Computed values

KNaSnF6 (Pna2_1) by DFT-r2SCAN => size of the Na NMR quadrupolar coupling CQ 0.728 MHz, highest Na NQR frequency 0.372 MHz, Sn-site Vzz -1.61 ×10²¹ V/m², EFG asymmetry (Sn) 0.19
ZrMnGe (Pnma) by DFT-r2SCAN => size of the Mn NMR quadrupolar coupling CQ 11.3 MHz, highest Mn NQR frequency 3.18 MHz, Ge-site Vzz 3.79 ×10²¹ V/m², EFG asymmetry (Ge) 0.39, size of the Ge NMR quadrupolar coupling CQ 18.0 MHz, highest Ge NQR frequency 2.95 MHz
Sr2CdO2I2 (P2_1/c) by r²SCAN+rVV10 => size of the I NMR quadrupolar coupling CQ 156 MHz, highest I NQR frequency 42.7 MHz
MoMnGa (I4mm) by DFT-r2SCAN => size of the Mn NMR quadrupolar coupling CQ 6.69 MHz, highest Mn NQR frequency 2.01 MHz, Ga-site Vzz -4.51 ×10²¹ V/m², EFG asymmetry (Ga) 0.00, size of the Ga NMR quadrupolar coupling CQ 18.7 MHz, highest Ga NQR frequency 9.33 MHz